Simulation summary

compound, symmetry, theory, theoretical band gap [eV]
Bi1 O1 Sb1 Se2, "C2/m, No. 12", HSE06+D3, 1.20
RbBa4Zr4N8F, P4/nmm, HSE06 hybrid DFT, 2.08